Simulation summary

Within DFT-r2SCAN, BiIn₂Te [P-3m1, trigonal] is found to have a bulk elastic modulus of 22 GPa.
Br₁₆Cl₈CrMo₇ [Cm, monoclinic] was studied in r²SCAN+U+rVV10, where its bulk elastic modulus equals 14 GPa.
PrLuSe3 [Pnma] was studied in r²SCAN+rVV10, where its bulk elastic modulus equals 65 GPa.
Within r²SCAN+rVV10, Br₈Hg₃Rb₂ [C2/m, monoclinic] is found to have a bulk elastic modulus of 12 GPa.
MoPd₆Ti [Pmm2, orthorhombic] was studied in DFT-r2SCAN, where its bulk elastic modulus equals 210 GPa.
Within r²SCAN+rVV10, Cu2MgSiSe3S [Pmn21] is found to have a bulk elastic modulus of 72 GPa.
Ge₂MoTi₂ [P4/mbm, tetragonal] was studied in DFT-r2SCAN, where its bulk elastic modulus equals 169 GPa.
Ni₇PdSi₈ [P-1, triclinic] was studied in DFT-PBEsol, where its bulk elastic modulus equals 183 GPa.
Within DFT-r2SCAN, Y2IrO6 [P321] is found to have a bulk elastic modulus of 124 GPa.
Within DFT-r2SCAN, Al₃GePu₂ [R-3m, rhombohedral] is found to have a bulk elastic modulus of 80 GPa.
Within r²SCAN+U, MgNiO2 [R-3m] is found to have a bulk elastic modulus of 189 GPa.
LaMn2B6 [Immm] was studied in DFT-r2SCAN, where its bulk elastic modulus equals 192 GPa.